Calculated properties

Interstitial H (charge -1; with two electrons trapped on metals) in amorphous InGaZnO_x (In/Ga/Zn molar ratio 1/4/1) was studied in r²SCAN (remark: not checked against measurements; a learned potential made the glass; with the core hole its sign may differ; some sites may ionize in a larger cell; some sites aren't minima in HSE06; most sites include a lasting rearrangement of the glass; most sites are probably less stable than at charge +1), where its 1σ spread over 34 sites of the initial-state O 1s core-level shift, site-averaged over non-hydroxyl O atoms within 4 Å of the defect, relative to those atoms without the defect equals 0.11 eV.
Interstitial H (charge -1; with two electrons trapped on metals) in non-crystalline In-Zn oxide of metal composition In:Zn = 1:1 was studied in r²SCAN (remark: not checked against measurements; a learned potential made the glass; with the core hole its sign may differ; most sites may ionize in a larger cell; some sites aren't minima in HSE06; most sites include a lasting rearrangement of the glass; most sites are probably less stable than at charge +1), where its 1σ spread over 30 sites of the initial-state O 1s core-level shift, site-averaged over non-hydroxyl O atoms within 4 Å of the defect, relative to those atoms without the defect equals 0.11 eV.
Within r²SCAN, an O vacancy holding one H (charge +1) in amorphous Ga-Zn oxide (Ga:Zn = 5:1) (remark: not checked against measurements; a learned potential made the glass; with the core hole its sign may differ; some sites include a lasting rearrangement of the glass) is found to have a 1σ scatter of initial-state O 1s core-level binding-energy shifts over 24 sites, each averaged over the O within 4 Å of the defect, with respect to the same atoms in the defect-free structure of 0.09 eV.